First-principles data

crystal	system	functional	remark	Cartesian spring constant between the bonded atoms along the internuclear axis [eV/Å²]
AlN(10-10), with one NH2 on each top Al and one H on each top N	band of the C-H stretch of CH3 bonded to N (the 3rd highest in wavenumber of 3 such; 2 modes per cell) at the reacting site after the step N-H* + Hf(NEtMe)4 → N-Hf(NEtMe)3* + HNEtMe, 0.9 nm² cell	r²SCAN+rVV10	noisy force constants; the product may have lower forms	25.7